Calculated properties

cubic perovskite yttrium orthoaluminate / LDA / formation enthalpy: -3.61 eV/atom [measured: YAlO3 (perovskite, Pnma): formation enthalpy = -1813.4 kJ/mol (298 K)]
YNbSe<sub>2</sub>Te<sub>2</sub> (space group P-6m2) / PBE+D3(BJ) / formation enthalpy: -0.78 eV/atom
HfSiCSn (space group P3m1) / PBE / formation enthalpy: 0.59 eV/atom
WGeSi (space group P4/mmm) / PBE (remark: doubtful: it includes the strain energy of another functional's geometry) / formation enthalpy: -0.10 eV/atom
HfZr<sub>3</sub>Se<sub>8</sub> (space group P4/mmm) / PBEsol / formation enthalpy: -1.03 eV/atom
SnGePb (space group Imm2) / r2SCAN / formation enthalpy: 0.15 eV/atom
TiWS<sub>2</sub>Se<sub>2</sub>, two-dimensional crystal / PBEsol / formation enthalpy: -0.86 eV/atom
molybdenum monoarsenide (space group I4<sub>1</sub>md) / rev-vdW-DF2 / formation enthalpy: -0.09 eV/atom
Hf<sub>2</sub>Zr<sub>2</sub>TiN<sub>5</sub> (space group I4mm) / PET-OMAD-S (machine-learned potential) / formation enthalpy: -1.93 eV/atom
LaScAl2O6 (space group P4/mmm) / PBEsol (remark: doubtful: it includes the strain energy of another functional's geometry) / formation enthalpy: -3.13 eV/atom
Hf4SSe6Te (space group P3m1) / PET-MAD-S 1.6 (machine-learned potential) (remark: doubtful: it includes the strain energy of another functional's geometry) / formation enthalpy: -1.49 eV/atom
Hf<sub>3</sub>Nb<sub>3</sub>CN<sub>5</sub> (space group P3m1) / PBE / formation enthalpy: -1.31 eV/atom